Relaxed structures from a DFT study of F on O's site in a stack of monoclinic HfO2(010) between TiN(001) electrodes with 3.7 more O per nm²

They can include metastable forms and reference structures, such as a clean host or a free molecule. Learned potentials proposed many of the starting structures, and made any amorphous part.

A periodic cell (FHf56N60O119Ti60), relaxed in r2SCAN:
296
Lattice="10.59 0 0 3.6134 10.0883 0 -0.6001 1.0899 30.2853" pbc="T T T"
N 4.673 1.215 0.086
N 11.142 2.068 0.111
N 7.026 2.882 0.093
N 2.931 3.754 0.057
N 9.39 4.543 0.119
N 11.794 6.205 0.089
N 7.659 7.09 0.096
N 3.528 7.959 0.08
N 10.012 8.747 0.125
N 5.921 9.665 0.062
N 5.304 5.436 0.163
Ti 8.771 0.358 2.135
N 6.723 0.787 2.111
N 2.606 1.642 2.121
Ti 11.138 2.064 2.15
N 9.086 2.462 2.124
N 4.972 3.308 2.119
N 11.457 4.148 2.13
N 3.237 5.843 2.129
N 9.709 6.656 2.122
N 5.6 7.538 2.111
N 12.07 8.345 2.116
N 7.967 9.199 2.138
N 3.849 10.047 2.108
Ti 4.675 1.196 2.169
Ti 7.023 2.898 2.18
Ti 2.918 3.741 2.174
Ti 9.396 4.553 2.183
N 7.341 4.99 2.15
Ti 5.298 5.425 2.2
Ti 11.768 6.236 2.185
Ti 7.652 7.098 2.193
Ti 3.544 7.95 2.177
Ti 10.008 8.763 2.18
Ti 5.913 9.644 2.168
Ti 4.969 3.306 4.247
Ti 5.596 7.534 4.238
Ti 12.068 8.367 4.241
N 8.772 0.37 4.264
Ti 6.722 0.784 4.265
N 4.66 1.212 4.269
Ti 2.597 1.642 4.277
N 11.138 2.056 4.279
Ti 9.088 2.458 4.271
N 7.028 2.887 4.275
N 2.916 3.739 4.269
Ti 11.457 4.144 4.304
N 9.396 4.566 4.274
Ti 7.337 4.979 4.301
N 5.285 5.418 4.273
Ti 3.232 5.845 4.279
N 11.762 6.256 4.268
Ti 9.702 6.668 4.262
N 7.649 7.095 4.263
N 3.538 7.947 4.265
N 10.017 8.773 4.271
Ti 7.965 9.206 4.291
N 5.906 9.626 4.264
Ti 3.845 10.055 4.274
Ti 5.283 5.415 6.344
Ti 7.635 7.089 6.336
Ti 8.77 0.359 6.387
N 6.713 0.781 6.419
Ti 4.644 1.227 6.37
N 2.597 1.638 6.43
Ti 0.549 2.067 6.416
N 9.082 2.466 6.433
Ti 7.018 2.868 6.372
N 4.968 3.313 6.402
Ti 2.929 3.747 6.363
N 11.454 4.168 6.424
Ti 9.388 4.566 6.362
N 7.333 4.975 6.426
N 3.226 5.858 6.416
Ti 11.755 6.277 6.353
N 9.697 6.67 6.41
N 5.593 7.523 6.39
Ti 3.54 7.963 6.355
N 12.066 8.364 6.414
Ti 10.014 8.771 6.363
N 7.961 9.203 6.42
Ti 5.912 9.615 6.357
N 3.848 10.054 6.417
N 8.767 0.355 8.424
N 2.925 3.769 8.418
N 5.277 5.424 8.442
N 7.63 7.077 8.377
N 3.547 7.976 8.423
N 5.909 9.63 8.444
N 4.646 1.206 8.452
N 7.01 2.844 8.487
Ti 11.49 4.263 8.534
N 9.402 4.559 8.456
Ti 3.269 5.929 8.547
N 11.732 6.306 8.452
N 10.003 8.757 8.49
Ti 6.732 0.804 8.568
Ti 2.584 1.599 8.552
N 0.553 2.097 8.645
Ti 9.114 2.489 8.577
Ti 7.301 4.927 8.56
Ti 9.641 6.628 8.552
Ti 5.692 7.501 8.632
Ti 7.971 9.238 8.556
Ti 3.826 9.975 8.556
Ti 4.885 3.327 8.655
Ti 11.99 8.339 8.675
O 3.224 6.362 10.445
O 9.282 6.664 10.448
O 5.802 7.574 10.446
O 4.886 3.253 10.459
O 11.77 4.3 10.522
O 7.323 4.563 10.475
O 8.152 9.303 10.52
O 3.623 9.892 10.542
O 6.955 0.784 10.578
O 2.389 1.537 10.62
O 9.171 2.25 10.573
O 11.786 8.534 10.605
Hf 0.595 2.446 11.074
Hf 6.545 2.714 11.339
Hf 9.818 8.393 11.389
Hf 4.205 8.035 11.451
Hf 12.422 10.418 11.621
Hf 2.545 5.235 11.95
Hf 7.153 10.511 11.893
Hf 8.107 5.652 11.952
O 5.172 1.487 12.478
O 10.445 1.438 12.656
O 4.142 6.528 12.776
O 9.587 6.821 12.815
O 5.644 9.147 12.762
O 6.54 4.065 12.941
O 10.996 9.248 12.93
O 7.742 1.679 13.019
O 1.172 3.89 12.982
O 3.768 4.081 13.044
O 9.103 4.287 13.011
O 2.977 9.061 12.955
O 8.358 9.151 13.063
O 12.183 6.488 13.177
O 6.865 6.586 13.186
O 2.595 1.416 13.438
Hf 5.247 5.363 13.966
Hf 10.564 5.439 13.998
Hf 4.449 10.429 14.009
Hf 9.731 10.523 13.994
Hf 2.517 3.194 14.399
Hf 7.91 3.23 14.424
Hf 7.048 8.197 14.427
Hf 12.338 8.207 14.421
O 6.164 2.136 15.13
O 0.925 2.035 15.233
O 5.376 7.09 15.164
O 10.71 7.119 15.214
O 4.034 4.42 15.534
O 9.334 4.537 15.521
O 3.188 9.547 15.483
O 8.49 9.631 15.537
O 11.139 9.609 15.526
O 1.363 4.555 15.562
O 6.697 4.566 15.573
O 5.849 9.546 15.558
O 8.826 2.068 15.847
O 2.725 7.083 15.845
F 3.518 2.025 15.932
O 8.021 7.143 15.86
Hf 10.531 3.141 16.6
Hf 4.403 8.149 16.575
Hf 9.728 8.209 16.578
Hf 5.326 3.189 16.658
Hf 2.649 5.402 17.036
Hf 7.97 5.444 17.043
Hf 12.401 10.462 17.029
Hf 7.11 10.323 17.095
O 5.179 1.417 17.701
O 10.471 1.432 17.746
O 4.362 6.45 17.73
O 9.664 6.494 17.734
O 1.222 4.018 18.077
O 3.878 3.99 18.139
O 6.532 4.037 18.087
O 5.679 9.036 18.081
O 3.025 9.057 18.136
O 10.971 9.085 18.066
O 9.159 4.037 18.157
O 8.319 9.039 18.165
O 2.553 1.414 18.46
O 7.84 1.451 18.479
O 1.722 6.47 18.494
O 7.012 6.476 18.505
Hf 5.293 5.412 19.211
Hf 10.591 5.413 19.197
Hf 4.446 10.444 19.184
Hf 9.755 10.47 19.195
Hf 2.585 3.137 19.619
Hf 7.9 3.158 19.644
Hf 12.342 8.193 19.628
Hf 7.047 8.176 19.659
O 0.875 2.073 20.313
O 6.163 2.102 20.299
O 5.331 7.117 20.335
O 10.624 7.133 20.317
O 1.37 4.521 20.742
O 4.012 4.538 20.655
O 6.67 4.537 20.749
O 9.323 4.54 20.678
O 3.18 9.575 20.657
O 5.818 9.57 20.733
O 8.471 9.582 20.652
O 11.119 9.589 20.731
O 3.508 2.084 21.073
O 8.838 2.083 21.071
O 2.684 7.118 21.077
O 7.987 7.121 21.089
Hf 10.535 3.143 21.789
Hf 5.22 3.159 21.784
Hf 4.377 8.186 21.788
Hf 9.688 8.197 21.79
Hf 2.623 5.401 22.233
Hf 7.931 5.431 22.247
Hf 7.075 10.454 22.211
Hf 12.389 10.468 22.224
O 5.167 1.444 22.879
O -0.1 1.446 22.955
O 4.32 6.476 22.954
O 9.625 6.501 22.961
O 1.204 4.002 23.286
O 3.837 3.994 23.293
O 6.49 4.044 23.283
O 9.161 4.048 23.329
O 5.638 9.047 23.259
O 2.999 9.071 23.295
O 8.288 9.072 23.259
O 10.964 9.066 23.261
O 7.833 1.487 23.605
O 1.636 6.495 23.606
O 2.517 1.394 23.695
O 6.962 6.495 23.655
Hf 9.755 10.476 24.323
Hf 5.283 5.407 24.378
Hf 10.598 5.405 24.39
Hf 4.422 10.384 24.392
Hf 2.612 3.087 24.826
Hf 7.898 3.189 24.809
Hf 7.084 8.234 24.832
Hf 12.348 8.189 24.821
O 6.197 2.085 25.456
O 5.463 7.013 25.63
O 10.736 7.133 25.63
O 8.558 9.542 25.723
O 1 1.833 25.816
O 3.988 4.458 25.768
O 3.224 9.333 25.811
O 1.346 4.354 25.891
O 9.365 4.562 25.863
O 5.789 9.529 25.877
O 11.168 9.742 25.87
O 2.746 6.801 26.006
O 8.191 7.093 26.043
O 8.926 2.095 26.127
O 6.698 4.469 26.071
O 3.58 2.031 26.337
Hf 9.767 8.393 26.838
Hf 5.209 3.105 26.935
Hf 4.236 7.971 26.858
Hf 10.501 3.175 27.198
Hf 2.534 5.233 27.409
Hf 8.125 5.578 27.357
Hf 5.843 10.886 27.453
Hf 8.09 1.009 27.607
O 10.056 1.254 28.247
O 6.361 1.97 28.209
O 11.169 5.068 28.218
O 1.746 2.684 28.254
O 8.726 3.751 28.283
O 4.175 4.298 28.308
O 5.021 9.056 28.345
O 11.136 9.281 28.313
O 6.531 6.035 28.38
O 3.069 6.951 28.375
O 9.112 7.254 28.368
O 7.484 10.336 28.364
Ti 10.943 5.263 30.131
N 8.162 1.425 30.233
Ti 6.639 6.104 30.187
Ti 7.458 10.275 30.17
Ti 3.193 11.115 30.223
Ti 6.15 1.912 30.265
Ti 1.982 2.695 30.252
Ti 8.508 3.63 30.256
Ti 4.359 4.359 30.266
Ti 2.696 6.98 30.265
Ti 9.068 7.669 30.255
Ti 5.034 8.687 30.254
Ti 11.428 9.348 30.274

A periodic cell (FHf56N60O119Ti60), relaxed in HSE06:
296
Lattice="10.59 0 0 3.6134 10.0883 0 -0.6001 1.0899 30.2853" pbc="T T T"
Ti 6.751 0.837 0.015
Ti 9.108 2.555 0.01
Ti 4.944 3.258 0.019
Ti 3.308 5.894 0.009
Ti 9.659 6.559 0
Ti 5.64 7.596 -0.001
Ti 12.011 8.248 0.028
N 4.667 1.211 0.129
N 7.027 2.869 0.131
N 2.932 3.747 0.098
N 11.794 6.195 0.121
N 7.658 7.079 0.123
N 3.523 7.959 0.112
N 5.909 9.659 0.11
N 11.143 2.059 0.163
N 9.393 4.535 0.157
N 5.301 5.43 0.193
N 10.009 8.736 0.163
N 6.719 0.778 2.108
N 2.603 1.633 2.123
N 9.086 2.457 2.126
N 4.968 3.304 2.12
N 11.459 4.141 2.136
N 3.237 5.837 2.129
N 9.707 6.644 2.122
N 5.599 7.529 2.108
N 12.065 8.329 2.118
N 7.965 9.187 2.14
N 3.842 10.038 2.11
Ti 8.765 0.343 2.179
Ti 4.676 1.183 2.206
Ti 11.139 2.06 2.183
Ti 7.014 2.904 2.219
Ti 2.922 3.74 2.21
Ti 9.397 4.553 2.221
N 7.337 4.983 2.153
Ti 5.298 5.428 2.229
Ti 11.769 6.226 2.217
Ti 7.646 7.084 2.224
Ti 3.544 7.935 2.213
Ti 9.997 8.74 2.216
Ti 5.911 9.626 2.208
Ti 4.959 3.288 4.243
Ti 5.593 7.528 4.231
Ti 12.067 8.37 4.231
N 8.77 0.361 4.27
Ti 6.728 0.776 4.26
N 4.658 1.201 4.264
Ti 2.588 1.637 4.287
N 11.134 2.044 4.268
Ti 9.089 2.437 4.262
N 7.026 2.875 4.274
N 2.914 3.729 4.27
Ti 11.455 4.117 4.316
N 9.393 4.553 4.272
Ti 7.331 4.958 4.303
N 5.282 5.408 4.272
Ti 3.227 5.83 4.278
N 11.76 6.245 4.267
Ti 9.704 6.656 4.262
N 7.648 7.083 4.262
N 3.535 7.939 4.263
N 10.015 8.762 4.269
Ti 7.97 9.205 4.285
N 5.903 9.617 4.259
Ti 3.838 10.059 4.284
Ti 8.756 0.336 6.346
Ti 4.641 1.209 6.325
Ti 7.009 2.87 6.326
Ti 2.937 3.754 6.329
Ti 9.382 4.57 6.324
Ti 5.287 5.417 6.311
Ti 11.75 6.264 6.321
Ti 7.633 7.071 6.303
Ti 3.537 7.941 6.312
Ti 10.001 8.745 6.32
Ti 5.921 9.577 6.309
N 6.708 0.769 6.416
N 2.599 1.624 6.423
Ti 0.553 2.06 6.377
N 9.08 2.456 6.427
N 4.966 3.304 6.394
N 11.456 4.162 6.423
N 7.328 4.966 6.425
N 3.224 5.85 6.415
N 9.694 6.656 6.41
N 5.591 7.508 6.385
N 12.06 8.349 6.408
N 7.962 9.184 6.416
N 3.842 10.037 6.407
N 7.629 7.063 8.35
N 8.761 0.339 8.364
N 4.647 1.187 8.406
N 7.016 2.835 8.437
N 2.927 3.764 8.374
N 9.402 4.54 8.42
N 5.272 5.417 8.414
N 11.729 6.29 8.428
N 3.538 7.971 8.388
N 9.999 8.744 8.45
N 5.907 9.617 8.389
Ti 6.72 0.798 8.538
Ti 2.616 1.541 8.493
Ti 9.084 2.505 8.537
Ti 11.505 4.259 8.496
Ti 7.294 4.921 8.529
Ti 3.272 5.928 8.527
Ti 9.632 6.609 8.527
Ti 7.98 9.215 8.529
Ti 3.815 9.94 8.493
N 0.553 2.08 8.607
Ti 4.882 3.328 8.602
Ti 5.695 7.491 8.589
Ti 11.971 8.323 8.64
O 4.889 3.229 10.397
O 7.324 4.558 10.446
O 3.204 6.36 10.416
O 9.292 6.655 10.417
O 5.775 7.596 10.395
O 6.946 0.805 10.528
O 2.438 1.464 10.529
O 9.151 2.225 10.492
O 1.197 4.206 10.5
O 8.163 9.294 10.49
O 3.621 9.909 10.485
O 11.774 8.549 10.563
Hf 0.607 2.321 10.891
Hf 6.524 2.72 11.319
Hf 4.194 8.04 11.419
Hf 9.818 8.381 11.37
Hf 12.409 10.428 11.586
Hf 2.523 5.244 11.941
Hf 8.103 5.647 11.933
Hf 7.163 10.501 11.879
O 5.177 1.487 12.463
O 10.47 1.446 12.563
O 4.135 6.538 12.744
O 5.641 9.164 12.739
O 9.573 6.83 12.79
O 6.539 4.078 12.921
O 2.972 9.089 12.92
O 10.991 9.265 12.9
O 7.747 1.691 12.992
O 1.178 3.999 13.044
O 3.761 4.104 13.026
O 9.091 4.314 13.024
O 12.171 6.539 13.149
O 8.353 9.162 13.052
O 6.86 6.594 13.165
O 2.578 1.452 13.384
Hf 5.242 5.379 13.946
Hf 10.563 5.466 14.001
Hf 4.446 10.463 13.965
Hf 9.736 10.533 13.982
Hf 2.503 3.222 14.386
Hf 7.908 3.242 14.412
Hf 7.046 8.198 14.418
Hf 12.343 8.225 14.402
O 6.168 2.146 15.116
O 5.377 7.101 15.147
O 0.914 2.057 15.202
O 10.718 7.147 15.207
O 4.033 4.429 15.523
O 9.333 4.547 15.525
O 3.194 9.561 15.457
O 5.853 9.556 15.54
O 8.494 9.633 15.529
O 11.143 9.624 15.513
O 1.362 4.564 15.596
O 6.697 4.569 15.566
O 8.83 2.086 15.842
O 2.73 7.102 15.838
F 3.517 2.034 15.919
O 8.024 7.153 15.856
Hf 5.326 3.202 16.648
Hf 10.534 3.156 16.6
Hf 4.403 8.165 16.561
Hf 9.729 8.22 16.578
Hf 2.654 5.422 17.038
Hf 7.974 5.455 17.038
Hf 12.406 10.479 17.019
Hf 7.113 10.337 17.087
O 5.179 1.429 17.696
O 10.476 1.442 17.739
O 4.367 6.467 17.726
O 9.663 6.505 17.735
O 1.223 4.033 18.095
O 3.881 4.011 18.138
O 6.532 4.052 18.083
O 3.027 9.077 18.13
O 5.682 9.055 18.074
O 10.973 9.105 18.062
O 9.161 4.055 18.162
O 8.32 9.059 18.166
O 2.556 1.424 18.462
O 7.842 1.46 18.48
O 1.72 6.482 18.498
O 7.014 6.484 18.509
Hf 5.297 5.426 19.211
Hf 10.594 5.426 19.203
Hf 4.452 10.457 19.184
Hf 9.759 10.483 19.197
Hf 2.587 3.146 19.622
Hf 7.901 3.165 19.648
Hf 12.344 8.204 19.63
Hf 7.05 8.183 19.662
O 0.883 2.082 20.32
O 6.17 2.112 20.306
O 5.337 7.128 20.338
O 10.633 7.145 20.324
O 4.017 4.54 20.66
O 9.328 4.542 20.688
O 3.184 9.579 20.658
O 5.823 9.574 20.737
O 8.477 9.584 20.659
O 11.123 9.595 20.738
O 1.374 4.524 20.758
O 6.674 4.54 20.757
O 3.517 2.094 21.084
O 8.843 2.095 21.083
O 2.69 7.129 21.085
O 7.994 7.13 21.099
Hf 10.539 3.149 21.802
Hf 5.221 3.165 21.795
Hf 4.379 8.194 21.795
Hf 9.69 8.202 21.802
Hf 2.627 5.414 22.243
Hf 7.082 10.465 22.221
Hf 12.393 10.48 22.234
Hf 7.938 5.438 22.257
O 5.169 1.453 22.899
O -0.099 1.453 22.968
O 4.323 6.484 22.962
O 9.628 6.505 22.974
O 1.206 4.014 23.306
O 3.84 4.011 23.309
O 6.494 4.054 23.3
O 3.002 9.084 23.303
O 5.642 9.062 23.268
O 8.292 9.085 23.272
O 10.967 9.081 23.274
O 9.163 4.06 23.352
O 7.837 1.491 23.63
O 1.638 6.498 23.628
O 2.519 1.403 23.713
O 6.965 6.498 23.672
Hf 9.761 10.483 24.345
Hf 5.286 5.418 24.391
Hf 10.601 5.411 24.413
Hf 4.43 10.391 24.406
Hf 2.612 3.093 24.845
Hf 7.903 3.19 24.835
Hf 7.091 8.231 24.845
Hf 12.35 8.194 24.834
O 6.214 2.079 25.5
O 5.465 7.019 25.648
O 10.741 7.138 25.649
O 8.566 9.535 25.737
O 1.009 1.83 25.843
O 3.995 4.463 25.788
O 3.233 9.33 25.814
O 1.352 4.349 25.924
O 9.371 4.562 25.894
O 5.792 9.523 25.89
O 11.167 9.733 25.899
O 2.749 6.815 26.036
O 6.702 4.468 26.092
O 8.19 7.101 26.078
O 8.922 2.107 26.174
O 3.59 2.044 26.358
Hf 4.241 7.982 26.88
Hf 9.767 8.388 26.864
Hf 5.212 3.125 26.961
Hf 10.502 3.167 27.238
Hf 2.539 5.249 27.43
Hf 8.127 5.581 27.389
Hf 5.884 10.878 27.464
Hf 8.065 1.015 27.642
O 10.015 1.255 28.3
O 6.352 1.99 28.257
O 1.729 2.63 28.306
O 8.741 3.768 28.333
O 4.156 4.288 28.341
O 11.196 5.048 28.263
O 6.542 6.004 28.43
O 3.075 6.954 28.408
O 9.121 7.243 28.398
O 5.024 9.067 28.371
O 11.118 9.293 28.352
O 7.493 10.342 28.42
Ti 10.965 5.267 30.168
Ti 6.627 6.097 30.231
Ti 7.471 10.263 30.222
Ti 3.176 11.086 30.243
N 8.152 1.417 30.276
Ti 1.973 2.663 30.279
